Calculated properties

N occupying the oxygen site in underdense a-InGaZnO$_4$ (ρ = 5.24 g cm⁻³) (charge +1, as N bonded to an O, with O bonded to Ga at 1.87 Å, In at 2.18 Å, and N bonded to Zn at 1.92 Å, In at 2.10 Å, Zn at 2.11 Å) was studied in r2SCAN meta-GGA (remark: a learned potential made the glass; the holes would rather be in the valence band), where its r(O–N) equals 1.505 Å, its highest harmonic wavenumber of the defect with the host atoms frozen equals 822 1/cm, its QTAIM charge of that O atom equals -0.91 e and its QTAIM charge of that N atom equals -0.85 e.
N_O in amorphous In-Ga-Zn-O (In:Ga:Zn = 2:2:1) (charge +1, as N bonded to an O, with O bonded to Ga at 1.81 Å, Zn at 2.21 Å, In at 2.60 Å, and N bonded to Zn at 2.01 Å, In at 2.18 Å, In at 2.30 Å) was studied in r2SCAN meta-GGA (remark: a learned potential made the glass), where its r(O–N) equals 1.565 Å, its highest harmonic wavenumber of the defect with the host atoms frozen equals 758 1/cm, its QTAIM charge of that O atom equals -0.95 e and its QTAIM charge of that N atom equals -0.86 e.